{"formula": "bare cubic TaN(100), distorted", "case": "surface Ta atom (bonded to 5 N, and to C of the adsorbate; 0.5 Å below the adsorbate-free surface's top heavy atom) beside intact adsorbed acetone, coverage 0.65 per nm²", "xc": "RPBE ΔSCF on r2SCAN+rVV10 geometries", "remark": "its lab check passed, but had no case like this; the thin slab distorts; the surface is metastable, as it has a lower form; the slab is probably too thin, so it may be 0.4 eV off; its calibration, in a metal, may not carry over", "Ta 4f7/2 binding energy (referenced to the Fermi level, calibrated to one measured line) [eV]": 23.42}
{"formula": "bare Ta(110)", "case": "surface Ta atom (bonded to H and 10 Ta, and to C and Al of the adsorbate; level with the adsorbate-free surface's top heavy atom) beside reacted AlMe2(OiPr) (split into C5H12AlO (on Ta) and H (on Ta)), coverage 0.81 per nm²", "xc": "r2SCAN ΔSCF on r2SCAN+rVV10 geometries", "remark": "its lab check passed, but had no case like this; other products may be lower", "Ta 4f7/2 binding energy (referenced to the Fermi level, calibrated to one measured line) [eV]": 21.90, "ΔE_B(Ta 4f7/2) relative to the substrate line [eV]": 0.33, "initial-state contribution to the Ta 4f7/2 core-level shift relative to the substrate peak [eV]": 0.31, "Ta 4f7/2 final-state shift vs. the substrate line [eV]": 0.02}